Benchmark for wurtzite SiC

### Lattice constant a
| source | value | notes |
|---|---|---|
| lab | 3.08 Å | 2H (wurtzite) |
| lab | 3.082 Å | α, hexagonal |
| lab | 3.081 Å | 2H, 300 K |
| PBEsol | 3.078 Å | calculated |
| LDA | 3.056 Å | calculated |
| HSE06 | 3.071 Å | calculated |
| r2SCAN | 3.074 Å | calculated |
| PBE | 3.092 Å | calculated |

### Lattice constant c
| source | value | notes |
|---|---|---|
| lab | 5.05 Å | 2H (wurtzite) |
| lab | 5.039 Å | α, wurtzite |
| lab | 5.053 Å | 2H wurtzite, single crystal, X-ray diffraction |
| lab | 5.058 Å | 2H |
| PBE | 5.074 Å | calculated |
| LDA | 5.016 Å | calculated |
| PBEsol | 5.05 Å | calculated |
| r2SCAN | 5.047 Å | calculated |
| HSE06 | 5.036 Å | calculated |

### Density
| source | value | notes |
|---|---|---|
| lab | 3.2 g/cm³ | 2H wurtzite, single crystal, X-ray density, X-ray diffraction |
| HSE06 | 3.24 g/cm³ | calculated |
| r2SCAN | 3.22 g/cm³ | calculated |
| HSE06+D3 | 3.31 g/cm³ | calculated |
| r²SCAN+rVV10 | 3.23 g/cm³ | calculated |
| PBE | 3.17 g/cm³ | calculated |
| HSEsol | 3.27 g/cm³ | calculated |
| LDA | 3.282 g/cm³ | calculated |
| PBEsol | 3.214 g/cm³ | calculated |
| r²SCANh | 3.24 g/cm³ | calculated |